Simulation summary

PET-OMat-S (machine-learned potential) run on Y2C3N6 in C2/m, #12, (001)-plane biaxial strain: -1.2% finished: V/N = 12.7 Å3/atom
HSE06 run on Mn2Rh3Ge in P-3m1, #164, P = 3 GPa finished: average DOS within approximately ±0.2 eV of the Fermi level = 0.176 states/eV per atom, spin polarisation near the Fermi level = 17.85 %, largest atomic spin magnetic moment = 4.160 μB
LDA+SOC run on oxygen (O) in P42/mnm, #136, P = 6 GPa finished: net spin moment = 0.97 μB per atom
HSE06+D3(BJ) run on C18H10Cl2O2Se2 in P-1 (remark: doubtful) finished: conduction-band effective mass = 5.08 mₑ